r2SCAN+D4 predicts that MgAgCl3 (P21/m) has a calculated band-gap energy of 3.42 eV.